First-principles data

Calculations on Ag₂AlBSe₄ [I-4] with r2SCAN yield a basal-plane hole effective mass of 0.81 m0 and a hole effective mass along [001] of 1.7 m0. Calculations on Sr₂ZnSn₂ [C2/m] with r2SCAN yield a volume per atom of 29.7 Å³ per atom.